ZrPd₂Zn₂ [P4/mbm] / HSE06 (remark: doubtful: it includes the strain energy of another functional's geometry) / energy of formation: -0.58 eV/atom
Zr₂Mo₃Si₄ [P2₁/c] / r²SCAN+SOC (remark: doubtful: it includes the strain energy of another functional's geometry) / energy of formation: -0.72 eV/atom
TiRuFeGe [F-43m] / PBEsol / energy of formation: -0.61 eV/atom
ZrIrCu [Cmcm] / r²SCAN+SOC (remark: doubtful: it includes the strain energy of another functional's geometry) / energy of formation: -0.65 eV/atom
Hg4N2ICl [P63/mmc] / HSE06 / energy of formation: 0.16 eV/atom
La₃CrAl₃Ge₂ [P6̄2m] / r²SCAN / energy of formation: -0.64 eV/atom
NiAu₂Ag₃Pd₆In₃ [Cm] / MACE-MPA-0 (machine-learned potential) / energy of formation: -0.02 eV/atom
NiAg₂Cu₄ [Cm] / HSE06 / energy of formation: 0.13 eV/atom
Cu3In2 [P-3m1] / r²SCAN / energy of formation: -0.01 eV/atom
Ba2As [Fm-3m] / WC (remark: doubtful: it includes the strain energy of another functional's geometry) / energy of formation: -0.89 eV/atom
CuCd₂GaS₄ [I4̄2m] / HSE06 / energy of formation: -0.71 eV/atom
strontium selenate [I4₁/a] / MACE-MPA-0 (machine-learned potential) / energy of formation: -1.85 eV/atom; vs experimental value: SrSeO4 (P21/c): formation enthalpy = -1143 kJ/mol (298 K)